When Y₂CuAg (P4/mmm, #123) is calculated with DFT-r2SCAN, the Y 4d PDOS at EF (states/eV/Y atom) is 0.75, the Cu 3d PDOS at EF (states/eV/Cu atom) is 0.094 and the Ag 4d PDOS at EF (states/eV/Ag atom) is 0.053. When MnCo (Cmmm) is calculated with DFT-r2SCAN, the modulus of rigidity is 87.3 GPa, the Young's modulus is 220 GPa, the ν is 0.26, the density ρ is 7.98 g cm⁻³, the hydrostatic bulk modulus is 152 GPa and the universal elastic anisotropy (AU) is 1.8. When Pd₅AuIn₂ (Pbam, #55) is calculated with DFT-r2SCAN, the free-carrier plasma energy without interband screening is 4.53 eV, the minimum unscreened plasma energy over polarizations is 4.20 eV, the −ε1/ε2 at 633 nm is 0.44, the αs (opaque sample) is 37 %, the light transmittance τv of a 10 nm layer is 21 % and the hyperbolic spectral bandwidth Δ(ħω) is 0.00 eV. We ran r2SCAN+rVV10 on Cs₂NaTlAs₂ (Ibam, #72) and found that its computed minimum vertical gap between the valence and conduction bands is 0.97 eV and its computed band gap including spin-orbit coupling is 0.81 eV. When CaAg₂CuF₆ (P2₁/c, #14) is calculated with DFT-HSE06, the computed bandgap is 3.97 eV. When La₅ScSe₆ (C2/m, #12) is calculated with DFT-HSE06, the computed bandgap is 0.00 eV. We ran DFT-r2SCAN on CrNi₆Ir (I4/mmm, #139) and found that its interband part of Im ε(ω) at a photon energy of 0.5 eV is 131, its interband part of Im ε(ω) at a photon energy of 0.75 eV is 79, its interband part of Im ε(ω) at a photon energy of 1 eV is 55, its interband part of Im ε(ω) at a photon energy of 1.25 eV is 50, its interband part of Im ε(ω) at a photon energy of 1.5 eV is 39 and its interband part of Im ε(ω) at a photon energy of 2 eV is 30. We ran DFT-r2SCAN on Sr₂MgRuO₆ (Fm3̄m, #225) and found that its Ru 4d orbital occupancy per atom is 5.4, its normalized first moment of the occupied Ru 4d projected density of states about EF is -5.10 eV, its O 2p orbital occupancy per atom is 5.1 and its normalized first moment of the occupied O 2p projected density of states about EF is -2.78 eV.